DFT results

1. PtCl3I [#12], (001) biaxial strain, ε = -1.2%: rVV10 (remark: without LO-TO splitting) highest-frequency Γ mode without LO–TO splitting 301 1/cm
2. Al3NAs2 [I-4m2]: PET-OMat-S+D3(BJ) (machine-learned potential) V/N 18 Å³ per atom
3. Ba2BiI [R-3m]: PET-OMAD-S (machine-learned potential) (remark: without LO-TO splitting) highest-frequency Γ mode without LO–TO splitting 95 1/cm
4. sodium hexafluorostannate [P$\bar{3}$1m]: r2SCAN+D3(BJ)-ATM V/N 13 Å³ per atom
5. Ca$_4$PTe$_2$Cl [I4/mmm]: DFT (PBEsol) c$_{13}$ 18.92 GPa, c$_{33}$ 55.27 GPa, c$_{44}$ 18.21 GPa, Poisson's ratio (Hill) 0.245, polycrystalline longitudinal sound velocity 4.478 km s⁻¹, S-wave velocity of the polycrystalline material 2.601 km s⁻¹
6. YHBr2 [P63/mmc]: LDA+U hole effective mass (harmonic mean over directions) 1.048 m₀
7. SrMgAu$_2$In$_2$ [P$\bar{3}$m1]: DFT (r2SCAN) lowest ω$_{opt}$(Γ) (< 0 if imaginary) 43.58 1/cm
8. Al$_3$N$_2$Sb [P3m1]: DFT (PBEsol) (remark: without LO-TO splitting) highest-frequency Γ mode without LO–TO splitting 719 1/cm